Within r2SCAN+rVV10, glassy In2O3-ZnO-WO3 (molar ratio 47.1:33.8:19.1) (remark: a learned potential made the glass) is found to have a density of 6.79 g/cm³.

Within r2SCAN+rVV10, glassy TiO2-doped HfO2 (24 mol% TiO2) (remark: a learned potential made the glass) is found to have a density of 8.225 g/cm³, a Young's modulus (Y) of 143.642 GPa, an average number of nearest neighbors per cation of 6.296, an average bond length of 2.075 Å and a formation energy per atom of -3.632 eV per atom.

Within a learned potential, glassy La2O3-SiO2-TiO2 (molar ratio 32.5:59.6:7.9) is found to have a density of 4.567 g/cm³, a number density of atoms of 67.855 atoms/nm³ and a coordination number averaged over all cations of 5.720.

glassy Te67Si20In13 was studied in r2SCAN+rVV10 (remark: a learned potential made the glass), where its density equals 4.92 g/cm³.

Within r2SCAN+rVV10, glassy Hf0.37Zr0.33Sr0.3O0.83N0.58 (remark: a learned potential made the glass) is found to have a density of 6.536 g/cm³, a Young's modulus (Y) of 100.899 GPa, an average number of nearest neighbors per cation of 5.659, an average bond length of 2.277 Å and a formation energy per atom of -2.715 eV per atom.

Within r2SCAN+rVV10, amorphous Hf82Lu18 oxide (remark: a learned potential made the glass) is found to have a density of 9.56 g/cm³.

glassy HfO2-SiO2-ZrO2 (32 mol% SiO2 and 14 mol% ZrO2, balance HfO2) was studied in r2SCAN+rVV10 (remark: a learned potential made the glass), where its density equals 6.636 g/cm³, its Young's modulus (Y) equals 121.742 GPa, its average number of nearest neighbors per cation equals 5.635, its average bond length equals 2.006 Å and its formation energy per atom equals -3.439 eV per atom.

Within r2SCAN+rVV10, glassy Bi2O3-Ga2O3-TeO2 (molar ratio 15.6:9.4:75) (remark: a learned potential made the glass) is found to have a density of 6.249 g/cm³, a Young's modulus (Y) of 45.945 GPa, an average number of nearest neighbors per cation of 4.505, an average bond length of 2.077 Å and a formation energy per atom of -1.286 eV per atom.

glassy S58As42 was studied in r2SCAN+rVV10 (remark: a learned potential made the glass), where its density equals 3.16 g/cm³.

glassy Ta56Zr36N8 was studied in DFT-r2SCAN (remark: a learned potential made the glass), where its density equals 11.717 g/cm³, its average coordination number equals 12.087, its average bond length equals 3.015 Å and its formation energy per atom equals -0.063 eV per atom.

glassy La2O3-Ta2O5-TeO2 (molar ratio 14.1:14.1:71.8) was studied in r2SCAN+rVV10 (remark: a learned potential made the glass), where its density equals 6.130 g/cm³, its Young's modulus (Y) equals 57.020 GPa, its average number of nearest neighbors per cation equals 5.168, its average bond length equals 2.154 Å and its formation energy per atom equals -2.144 eV per atom.

Within DFT-r2SCAN, melt-quenched amorphous Ni50Si32Co18 (remark: a learned potential made the glass) is found to have a density of 7.408 g/cm³, an average coordination number of 11.897, an average bond length of 2.478 Å and a formation energy per atom of -0.317 eV per atom.